CaGeN2 (I-42d): calculated and measured properties

Lattice constant a. Calculations give 5.416 Å with DFT-PBEsol. In the lab it is 5.426 Å (chalcopyrite).

Lattice constant c. Calculations give 7.097 Å with DFT-PBEsol. Experiment gives 7.154 Å (chalcopyrite).